Calculated properties

| Formula | Theory | Ideal work of separation [J m-2] | Minimum distance across the interface d_min [angstrom] | Interfacial dipole energy [eV] |
|---|---|---|---|---|
| Pnma BaI2(001) on P63/mmc MoTe2(0001) | r2SCAN+rVV10 | 0.253 | 3.70 | 0.220 |